GeSb2Se4 in I-4m2, #119 by PET-OMAD-S (machine-learned potential) -> atomic volume 25.3 Å³/atom
InGaAl2P4 in R3m, #160, +1.5% (10-10) biaxial strain by PBE+D3 -> atomic volume 22.6 Å³/atom